{"formula": "ordered Mg₀.₅Zn₀.₅Te", "case": "(110) surface slab, about 11 Å thick, with Se for the outermost Te", "xc": "HISS", "electron affinity [eV]": 3.4}
{"formula": "BeCdSe2", "sg": "Pmc21", "case": "(010) surface, 13.9 Å film", "xc": "SCAN+rVV10", "electron affinity [eV]": 3.6}